{"compound": "YCo2Si2", "space_group": "Fmmm", "system": "on the lattice of UCo2Si2", "method": "DFT (LDA)", "density of states within about 0.4 eV of the Fermi energy [states/eV per atom]": 0.638}
{"compound": "Zr8Ir5RhFe2", "space_group": "Cm", "method": "DFT (r2SCAN)", "density of states within about 0.4 eV of the Fermi energy [states/eV per atom]": 0.698}